Calculations on an ordered monolayer of the carboxylic acid C12H22O2 (R-COOH → RCOO* + ½ H2, R = undec-10-enyl) on bare Au(111) substrate with BEEF-vdW on rev-vdW-DF2 geometries (remark: not checked against measurements; without the herringbone reconstruction; a small difference, which magnifies errors) yield a reaction energy per added molecule (on going from 3.92 to 4.58 per nm², negative if favourable) of 0.3 eV and a reaction energy per added molecule (on going from 4.58 to 5.49 per nm², negative if favourable) of 1.3 eV.